First-principles data

When ordered RbIBr0.5Cl0.5 (Cm) (+3.38% shear, axes [001] and [010]) is calculated with B1WC, the calculated band-gap energy is 3.00 eV.